DFT results

| Formula | Symmetry | System | Functional | Result |
|---|---|---|---|---|
| Pb3CdS4 (100) surface | Imm2 | 10.1 Å slab | PET-MAD-S 1.6 (machine-learned potential) | surface energy 0.51 J/m2 |
| Cr2GaC | R3m | - | BEEF-vdW | density of states within about 0.2 eV of the Fermi energy 0.711 states/eV per atom; Fermi velocity averaged over the Fermi surface 2.816 10⁵ m/s |